Simulation summary

According to TPSS, FeB-type TiSi has a V/N of 15 Å^3/atom.